Task: estimate the DFT-PBEsol result for alpha-titanium (#194) (under 4 GPa).
Answer: (V − V0)/V0 -3.139 %

Q: What does DFT (r2SCAN) give for Sr2TiRuO6 (#123) (under 4.5 GPa)?
A: The (V − V0)/V0 is -2.232 %.

Q: What does DFT (r2SCAN) give for TaNb3VN5 (#160) (under 4 GPa)?
A: The (V − V0)/V0 is -1.236 %.

Task: estimate the DFT-PBE result for Ti2PN (#123) (under 3 GPa).
Answer: (V − V0)/V0 -1.659 %

Task: estimate the DFT-PBEsol result for ordered SrHf0.5Zr0.5O3 (#123) (under 4 GPa).
Answer: (V − V0)/V0 -2.211 %

Q: What does DFT-PBEsol give for GeSb2Se4 (#119) (under 6 GPa)?
A: The (V − V0)/V0 is -8.246 %.

Task: estimate the DFT (r2SCAN) result for HfNb5CN5 (#156) (under 12 GPa).
Answer: (V − V0)/V0 -3.869 %

Task: estimate the DFT-PBE result for ordered CoGe0.625Si0.375 (#146) (under 3 GPa).
Answer: (V − V0)/V0 -1.599 %

Task: estimate the DFT-PBEsol result for La2GaAlO6 (P4/mmm) (at 7.5 GPa).
Answer: (V − V0)/V0 -3.375 %

Task: estimate the DFT-PBEsol result for GaBP2 (#115) (under 15 GPa).
Answer: (V − V0)/V0 -9.845 %

Task: estimate the DFT (r2SCAN) result for VHfZrNbO8 (#82) (under 1.5 GPa).
Answer: (V − V0)/V0 -0.765 %

Task: estimate the DFT (r2SCAN) result for ScCuCr2S4 (#123) (under 2.5 GPa).
Answer: (V − V0)/V0 -3.159 %